Simulation summary

* the gas-phase dissociation SeH(OtBu) → SeH + OtBu: ωB97M-V//ωB97X-D3(BJ) (remark: not checked against measurements) bond dissociation energy at 0 K 2.16 eV
* the gas-phase dissociation WSF → WF + S: CCSD(T)//ωB97X-D3(BJ) (remark: not checked against measurements) bond dissociation energy at 0 K 5.69 eV